Calculated properties

Ti₅Si₂Bi (I4/mcm)
functional: r2SCAN
bare intraband plasma frequency ħω_p: 2.39 eV
minimum unscreened plasma energy over polarizations: 2.17 eV
lowest plasmon energy: 18.11 eV
solar absorptance αs (opaque): 48 %
daylight transmission at 10 nm thickness: 28 %
spectral width of the hyperbolic regime: 0.00 eV

Ni-lizardite (Ni₃Si₂O₅(OH)₄)
functional: HSE06
theoretical band gap: 4.53 eV

Rb₂PbZnCl₆ (R-3)
functional: r²SCAN+rVV10
me* (DOS): 0.85 m0
effective density of states at the conduction band edge at room temperature: 2e+19 per cm³
gap to the next-higher conduction band: 1.62 eV
effective hole mass: 0.83 m0
hole DOS effective mass: 2.2 m0
300 K effective density of valence-band states NV: 8.3e+19 per cm³

CaCu₃Ga₂Ru₂O₁₂ (C2/m)
functional: r2SCAN
46 component of the elastic stiffness tensor in Voigt notation: -2.3 GPa